1. Hf2Fe2Si2C in C2/m, monoclinic: r2SCAN meta-GGA electric field gradient (EFG) V_zz at silicon nuclei 3.25 ×10²¹ V/m², quadrupole asymmetry parameter for silicon 0.52, electric field gradient (EFG) V_zz at carbon nuclei -2.93 ×10²¹ V/m², quadrupole asymmetry parameter for carbon 0.31